Simulation summary

Q: What does HSE06 + spin-orbit coupling give for Al0.875Ga0.125Sb/InAs on GaSb(110)?
A: The conduction-band edge of the second layer above that of the first layer is -1.407 eV, the valence-band edge of the first layer above that of the second layer is 0.284 eV, the calculated energy gap of the first layer is 1.376 eV and the calculated energy gap of the second layer is 0.253 eV.

Task: estimate the r2SCAN+rVV10 result for the interface between Cd (0001) and C40-type TaSi2 (10−11).
Answer: ideal work of separation 1.54 J m⁻², work of adhesion Wad (at most 2γ_metal) 0.92 J m⁻², θc 0 ° and interfacial separation 1.95 Å